{"compound": "Rb3BaBi(P2O7)2", "space_group": "P21", "method": "DFT-r2SCAN", "distance between the nearest phosphorus and oxygen atoms [Å]": 1.50, "distance between the nearest bismuth and oxygen atoms [Å]": 2.21, "distance between the nearest barium and oxygen atoms [Å]": 2.62, "distance between the nearest rubidium and oxygen atoms [Å]": 2.78}